With r2SCAN+rVV10, we obtain for a (100) slab of La-Cu-Al compound LaCuAl₃ (about 8 Å thick, with Ni for the outermost Cu) an electron work function of 3.96 eV.

With r2SCAN, we obtain for the (010) facet of Ti-Cu-Al compound Ti₂CuAl₃ [No. 8] (5.8 Å film) an electron work function of 4.07 eV.

With r2SCAN, we obtain for the (11-20) surface of SrMn2P2 [P-3m1] (3.8 Å film) an electron work function of 2.92 eV.

With rVV10, we obtain for a (101) film of CaCo2As2 (about 11 Å thick (on the ordered crystal's own axes), with P for the outermost As) an electron work function of 4.74 eV.

Calculations on the (010) facet of iron antimonide FeSb₂ [No. 58] (6.4 Å film) with r2SCAN (remark: doubtful) yield an electron work function of 4.83 eV.

Calculations on the (100) facet of Co-Pd compound Co₃Pd [No. 44] (3.9 Å film) with LDA yield an electron work function of 4.56 eV.

Calculations on a free-standing 2D crystal of YCI with r2SCAN yield an electron work function of 4.40 eV.

With LDA, we obtain for a sheet of VSnS4 [C2/m] (2 layers) an electron work function of 6.16 eV.

With PBEsol, we obtain for the (001) facet of tantalum niobium silicide Ta₂NbSi₆ [No. 21] (19.7 Å film) an electron work function of 4.24 eV.

With PBEsol, we obtain for a (110) slab of Sc-Ag compound ScAg (about 10 Å thick, with Zn for the outermost Sc) an electron work function of 4.18 eV.

Calculations on a (001) slab of Pd-Au compound PdAu (about 12 Å thick ({111} on the underlying cubic axes)) with revPBE yield an electron work function of 5.11 eV.

Calculations on the (001) surface of Ni3Al4 [C2/m] (12.4 Å film) with r2SCAN yield an electron work function of 4.76 eV.

With SCAN, we obtain for As replacing Te (AsTe) (next to 3 Sb) in a sheet of BiSbSTe₂ (25% As) (remark: doubtful: the k-mesh, or the interpolation on it, may be too coarse) an electron work function of 5.18 eV.

Calculations on the (010) facet of TaNbAsP [No. 44] (6.9 Å film) with PBE yield an electron work function of 4.72 eV.

With PBE, we obtain for the (100) surface of WMo [Cmmm] (11.1 Å film) an electron work function of 4.01 eV.

With r2SCAN, we obtain for the (100) surface of LuZrAu4 [C2/m] (13.3 Å film) an electron work function of 4.88 eV.

With PBEsol, we obtain for a neutral vacant F site (VF) in a sheet of WO₂F₂ (20-atom cell) (remark: doubtful) an electron work function of 5.82 eV.

Calculations on the (0001) facet of 4H-Au [No. 194] (4.8 Å film) with PBE yield an electron work function of 5.65 eV. Measurements on Au (phase not stated) find a work function of 5.1 eV (clean surface in vacuum).

With r2SCAN, we obtain for the (112̄0) facet of Ba-Au compound BaAu₂ [No. 191] (7.2 Å film) an electron work function of 3.12 eV.

Calculations on the (001) facet of Pd-Ni compound PdNi [No. 12] (4.3 Å film) with LDA yield an electron work function of 5.40 eV.

With LDA+U, we obtain for a free-standing 2D crystal of copper tin oxide CuSnO₂ [No. 99] (5 layers) (remark: doubtful) an electron work function of 5.58 eV.

With r2SCAN, we obtain for the (100) facet of platinum nickel germanide PtNiGe [No. 59] (4.2 Å film) an electron work function of 4.91 eV.

Calculations on the (110) surface of α-WB [I41/amd] (5.5 Å film) with PBEsol yield an electron work function of 4.84 eV.

Calculations on a (101) film of CuO (about 8 Å thick, with Se for the outermost O) with PBE+D4 yield an electron work function of 4.88 eV.

Calculations on the (010) facet of cobalt nickel silicide CoNiSi₂ [No. 26] (5.7 Å film) with PBE yield an electron work function of 4.03 eV.

With PBEsol, we obtain for the (100) surface of Ni2InSb [Pmn21] (5.7 Å film) an electron work function of 4.60 eV.

Calculations on the (110) surface of NbAs [I41md] (6.1 Å film) with PBEsol yield an electron work function of 3.90 eV.

Calculations on a free-standing 2D crystal of niobium tungsten sulfide NbWS₄ [No. 12] (2 layers) with r2SCAN+rVV10 yield an electron work function of 6.08 eV.

With HSE06, we obtain for N at a substitutional site (NC) in a sheet of C (1 in 32) (remark: doubtful) an electron work function of 3.46 eV.

Calculations on the (111) facet of AuCu3-type LuPd₃ (4.6 Å film) with rev-vdW-DF2 yield an electron work function of 4.43 eV.

Calculations on the (110) facet of CsCl-type HfCo (13.2 Å film) with PBEsol (remark: not the ground state) yield an electron work function of 4.07 eV.

Calculations on the (101) surface of NdCo2Ge2 [I4/mmm] (7.3 Å film) with PBEsol (remark: not the ground state) yield an electron work function of 4.51 eV.